Calculated properties

When a Rh substitutional on Ga in indium gallium zinc oxide (space group P2/m) (Ga and Zn ordered in rows, charge -1, spin 1/2, about Cs symmetry, nucleus: Ga with 5 O at 1.87 to 2.15 Å, 5.51 Å from the atom with the most spin) is calculated with DFT-HSE06 (remark: rough, as it's sensitive to the k-mesh; the isotropic part lacks core polarization), the principal ⁶⁹Ga hyperfine value (smallest in size) is 5.37 MHz, the principal ⁶⁹Ga hyperfine value (middle in size) is 5.37 MHz and the principal ⁶⁹Ga hyperfine value (largest in size) is 6.74 MHz. We ran DFT-HSE06 on Fe on Ga's site next to S on N's site in wurtzite GaN (space group P63mc) (charge +1, spin 5/2, about C3v symmetry, nucleus: Ga with 4 N at 1.94 to 1.96 Å, 3.23 Å from the atom with the most spin, mean of 6 alike) (remark: the isotropic part lacks core polarization) and found that its principal ⁶⁹Ga hyperfine value (smallest in size) is 5.93 MHz, its principal ⁶⁹Ga hyperfine value (middle in size) is 6.60 MHz and its principal ⁶⁹Ga hyperfine value (largest in size) is 9.67 MHz. We ran DFT-HSE06 on the complex formed by a F substitutional on O and a Ti substitutional on Ga in monoclinic gallium sesquioxide (charge +1, spin 1/2, on the O site with 3 Ga at a mean 1.91 Å and the Ga site with 6 O at a mean 2.00 Å, about C1 symmetry, nucleus: Ga with 5 O at 1.91 to 2.00 Å, 3.25 Å from the atom with the most spin) (remark: the isotropic part lacks core polarization) and found that its principal ⁶⁹Ga hyperfine value (smallest in size) is 37.3 MHz, its principal ⁶⁹Ga hyperfine value (middle in size) is 37.6 MHz and its principal ⁶⁹Ga hyperfine value (largest in size) is 40.2 MHz. We ran DFT-HSE06 on the complex formed by a Si substitutional on Ga and a vacancy on the P sublattice in zinc-blende gallium monophosphide (charge -1, spin 1/2, about C1 symmetry, nucleus: Ga with 4 P at 2.36 to 2.37 Å, 3.99 Å from the atom with the most spin) (remark: a lower, rearranged state exists; the isotropic part lacks core polarization) and found that its principal ⁶⁹Ga hyperfine value (smallest in size) is 114 MHz, its principal ⁶⁹Ga hyperfine value (middle in size) is 116 MHz and its principal ⁶⁹Ga hyperfine value (largest in size) is 134 MHz. When Ga on Hf's site next to W on Hf's site in HfZrO4 (space group Pc) (polar orthorhombic phase, Hf and Zr in alternate (001) planes, charge -2, spin 3/2, about C1 symmetry, nucleus: Ga with 6 O at 1.93 to 2.19 Å, part of the defect, 3.52 Å from the atom with the most spin) is calculated with DFT-HSE06 (remark: the isotropic part lacks core polarization), the principal ⁶⁹Ga hyperfine value (smallest in size) is 29.6 MHz, the principal ⁶⁹Ga hyperfine value (middle in size) is 29.9 MHz and the principal ⁶⁹Ga hyperfine value (largest in size) is 31.7 MHz. We ran DFT-HSE06 on the complex formed by a Ga-on-As antisite and an O substitutional on As in zinc-blende gallium monoarsenide (charge 0, spin 1/2, about C1 symmetry, nucleus: Ga with 4 Ga at 2.37 to 2.50 Å, part of the defect and with the most spin) (remark: the isotropic part lacks core polarization) and found that its principal ⁶⁹Ga hyperfine value (smallest in size) is 101 MHz, its principal ⁶⁹Ga hyperfine value (middle in size) is -133 MHz and its principal ⁶⁹Ga hyperfine value (largest in size) is -137 MHz. We ran DFT-HSE06 on the complex formed by a Ga substitutional on Al and a N substitutional on O in theta-aluminum(III) oxide (charge 0, spin 1/2, on the Al site with 4 O at a mean 1.77 Å and the O site with 3 Al at a mean 1.79 Å, about C1 symmetry, nucleus: Ga with 3 O at 1.82 to 1.86 Å and 1 N at 1.85 Å, part of the defect, 1.85 Å from the atom with the most spin) (remark: the isotropic part lacks core polarization) and found that its principal ⁶⁹Ga hyperfine value (smallest in size) is -123 MHz, its principal ⁶⁹Ga hyperfine value (middle in size) is -132 MHz and its principal ⁶⁹Ga hyperfine value (largest in size) is -135 MHz. We ran DFT-HSE06 on the complex formed by a Ga substitutional on Ge and a vacancy on the O sublattice in rutile germanium(IV) oxide (space group P4_2/mnm) (charge 0, spin 1/2, about Cs symmetry, nucleus: Ga with 5 O at 1.86 to 1.95 Å, part of the defect, 2.95 Å from the atom with the most spin) (remark: this charge is never the stable one; the isotropic part lacks core polarization) and found that its principal ⁶⁹Ga hyperfine value (smallest in size) is 147 MHz, its principal ⁶⁹Ga hyperfine value (middle in size) is 147 MHz and its principal ⁶⁹Ga hyperfine value (largest in size) is 175 MHz.